First-principles data

r2SCAN+rVV10 predicts that a freestanding rutile-type TiO₂ (P42/mnm) nanosheet with (100) faces and a thickness of 6 cation layers (relaxed in-plane lattice parameters, as-cut surface areas, clean surfaces) (remark: not checked against measurements) has a surface energy (mean of both faces) of 1.1 J/m2 and a magnitude of the difference between its faces' vacuum levels of 0.01 eV.

Measurements on Cu3N (Pm-3m) find a formation enthalpy of 17.78 kcal/mol, or 0.1928 eV/atom (298 K). RPBE//rev-vdW-DF2 gives Cu3N (space group Pm-3m) (remark: not checked against measurements) an energy of formation of 0.3 eV/atom.

RPBE//rev-vdW-DF2 gives SiHF₂* dissociation to SiHF* and F* on NiSi(010) with mixed Ni/Si termination (indexed with b < a < c) an activation barrier from the adsorbed reactant of 0.29 eV.

optB88-vdW//rev-vdW-DF2 gives the reaction cyclo[CCCHCHCH]* → CHCHCHCC* on Al-terminated θ-CuAl2(001) (remark: the same calculation in rev-vdW-DF2 missed its lab check; the surface itself rearranges) an activation barrier from the adsorbed reactant of 1.60 eV.

RPBE//r2SCAN+rVV10 predicts that the etch step (*O)3Si(OH) + HF(g) + HF(g) → (*O)2SiF(OH) + *OH + HF(g) (HF breaking the Si-O back bond, with a second HF as the proton's relay) on α-cristobalite SiO₂(101) with 4.9 ≡Si-OH per nm² (one OH per surface Si bearing it) (1.63 nm² supercell) (remark: not checked against measurements) has a co-adsorption energy of both molecules before reaction (negative if bound) of -0.78 eV, a reaction energy (from the separated reactants to the separated products) of 0.64 eV, a reaction energy (from the separated reactants to the separated products, at the best site found) of -0.09 eV and a reaction energy (from the separated reactants to the adsorbed products, before desorption) of 0.34 eV.

r²SCAN predicts that an O atom (bonded to 1 In and 2 Ga; to 2 In and 2 Ga without the defect; 3.10 Å from the defect) at an O vacancy (charge 0; the missing O was bonded to 2 In and 1 Ga; nearest metals In at 1.7 Å, In at 1.8 Å, Ga at 2.4 Å, Ga at 3.5 Å and In at 3.7 Å) in non-crystalline InGaZnO₄ formed by cooling at 270 kelvin per picosecond (remark: not checked against measurements; a learned potential made the glass; includes a lasting rearrangement of the glass; with the core hole its sign may differ) has an initial-state O 1s binding-energy shift (relative to its element's mean in the defect-free film) of 0.61 eV and an initial-state O 1s binding-energy shift (relative to the same atom without the defect) of 0.38 eV.

r2SCAN+rVV10 gives an In atom (in Cl2In; bonded to 2 Cl, and to 3 Ir of the surface) of reacted InCl3 (split into Cl2In (on Ir) and Cl (on Ir)) on clean Ir(111) (adsorption density 0.98 nm⁻²) (remark: other products may be lower) a shortest bond length In-Cl of 2.31 Å, a longest bond length In-Cl of 2.65 Å, a shortest bond length In-Ir (to the surface) of 2.68 Å, a longest bond length In-Ir (to the surface) of 3.05 Å and a height above the adsorbate-free surface's top heavy atom of 2.3 Å.

r2SCAN+rVV10 predicts that the reaction Si-H + H2 → Si-H + H2 of one molecule with one Si-H bond in amorphous hydrogenated silicon with 10 at.% hydrogen content (simulated as H₁₂Si₁₀₈) (at one 1.5 Å bond picked as typical, with the attacked Si bonded to H at 1.50, Si at 2.33, Si at 2.35 and Si at 2.48 Å, and the leaving H to 1 Si, with the molecule beside it, before it reacts) (remark: a learned potential made the glass) has a distance from the attacked Si to the leaving H of 1.50 Å, a distance from the attacked Si to the molecule's attacking H of 3.02 Å, a distance from the molecule's attacking H to the transferred H of 0.75 Å and a distance from the leaving H to the transferred H of 2.12 Å.

r2SCAN+rVV10 predicts that Hf₀.₅Zr₀.₅O₂ (Pca2₁) doped with Ce at 3.12% of the cation sublattice (zero stress, single Zr₁₆Hf₁₅CeO₆₄ SQS, single domain, axis 1 ∥ long axis, axis 3 ∥ P (fluorite reference)) has a clamped-ion piezoelectric constant e33 of 0.64 C/m², an internal-strain part of the piezoelectric constant e33 of -2.23 C/m² and a clamped-ion elastic constant C33 of 434 GPa.

RPBE ΔSCF on r2SCAN+rVV10 geometries gives an Al atom (bonded to 2 C and Cl, and to O of the surface) of intact adsorbed AlMe2Cl on (111) face of TiN with a full O adlayer, one-third H-capped, occupying the positions of the missing next N layer (adsorption density 1.08 nm⁻²) (remark: not checked against measurements; an idealized termination) a core-level Al 2p3/2 binding-energy shift (relative to Al bonded to 2 C and Cl in gaseous AlMe2Cl, after adding the adsorbate-free surface's work function) of -3.44 eV.

r2SCAN+rVV10 gives Ca (single atom) / pristine free-standing graphene (at its adsorption site) (remark: this method missed its lab check) a distance from the sheet's mid-plane of 2.29 Å.

ωB97M-V//ωB97X-D3(BJ) gives the EI fragmentation RhCl(CO)₂ + e⁻ → [CO]⁺ + RhCl(CO) + 2e⁻ (gas phase) (remark: not checked against measurements; a ground state's spin is unsure) a thermochemical threshold energy at 0 K of 15.84 eV.

HSE06 on r2SCAN+rVV10 geometries gives Ga-substituted wurtzite Al₀.₆₇Sc₀.₃₃N (16.7% cation-site substitution) ((0001) thin film, -1% epitaxial strain, one Al₂₄Sc₁₆Ga₈N₄₈ SQS supercell, lowest unconstrained path found for ferroelectric switching of 48 f.u.) a theoretical band gap (at the transition state) of 4.4 eV.

PBE0-D3(BJ)//ωB97X-D3(BJ) predicts that the gas-phase reaction Hf(N(CH3)2)3Cp + cyclo[CH2SiH2CH2SiH2] → Hf(CH2SiH2CH2SiH2N(CH3)2)(N(CH3)2)2Cp (second reactant: a molecular model of a carbosilane ring of two Si; surface modeled: a low-k organosilicate) (remark: not checked against measurements; another of the model's groups binds in the highest saddle, which may lie too low) has an activation enthalpy at 298 K (from separated reactants, singlet path) of 46.3 kJ/mol.

PBEsol ΔSCF on r2SCAN+rVV10 geometries predicts that a surface Co atom (bonded to 9 Co, and to Cl and Mo of the adsorbate; 0.1 Å above the adsorbate-free surface's top heavy atom; one of 4 alike) beside intact adsorbed MoCl5 on clean Co(0001) (adsorption density 1.19 nm⁻²) (remark: its lab check passed, but had no case like this; its calibration, in a metal, may not carry over; at best metastable, as a reacted form is lower; about the mean of a spin-split line) has a core-level Co 2p3/2 binding energy (from the Fermi level, calibrated to one measured line) of 778.18 eV.

transition-state theory on r2SCAN+rVV10 predicts that the reaction GeH3* → GeH2* + H* (decomposition of an adsorbed fragment; the group's H moves to a surface Ge atom that is three or more bonds from its site, and its Ge atom bonds to a surface Ge atom that is two bonds from its site) at the two atoms of one dimer (Ge-GeH3 and Ge-H) on (001)-(2×1) surface of Si with a Ge surface layer one atom thick, clean away from the reaction site (2.36 nm² supercell) (remark: this method missed its lab check on barriers; a state with two lone dangling bonds may have a lower, spin-polarized form) has a log10 of the rate constant of crossing the barrier in s⁻¹ (400 °C) of 3.7, a log10 of the rate constant of crossing the barrier in s⁻¹ (600 °C) of 5.6, a log10 of the rate constant of crossing the barrier in s⁻¹ (800 °C) of 6.8 and a log10 of the rate constant of crossing the barrier in s⁻¹ (1000 °C) of 7.6.